| Crystal | Case | Functional | Remark | Core-level Hf 4f7/2 binding-energy shift (relative to Hf bonded to 12 C in gaseous HfCp2Me2) [eV] | Initial-state part of the Hf 4f7/2 shift (relative to Hf bonded to 12 C in gaseous HfCp2Me2) [eV] | Final-state (screening) part of the Hf 4f7/2 shift (relative to Hf bonded to 12 C in gaseous HfCp2Me2) [eV] |
|---|---|---|---|---|---|---|
| hydroxyl-covered monoclinic HfO2(-111) with OH densities of 2.3 nm⁻² (terminal) and 2.3 nm⁻² (bridging) | Hf atom (in C11H13Hf; bonded to 11 C, and to O of the surface) of the adsorbed product of the step O-H* + HfCp2Me2 → O-Hf(C5H5)2Me* + CH4, surface concentration Γ = 0.76 nm⁻² | r2SCAN ΔSCF on r2SCAN+rVV10 geometries | not checked against measurements; the product may have lower forms; less sure for a transition metal in a compound | -0.29 | 0.63 | -0.92 |